First-principles data

| Compound | Symmetry | Theory | Result |
|---|---|---|---|
| Rb2USe3S | Immm | r²SCAN+rVV10 | elastic modulus c<sub>11</sub> 94.9 GPa; elastic modulus c<sub>12</sub> 11.5 GPa; elastic modulus c<sub>13</sub> 13.2 GPa; elastic modulus c<sub>22</sub> 93.9 GPa; elastic modulus c<sub>23</sub> 9.8 GPa; elastic modulus c<sub>33</sub> 46.2 GPa |
| Er<sub>2</sub>Rh<sub>3</sub>Si | R-3m, no. 166 | r²SCAN | mean Er Bader volume 14.8 Å^3; mean Rh Bader volume 19.2 Å^3; mean Si Bader volume 13.8 Å^3 |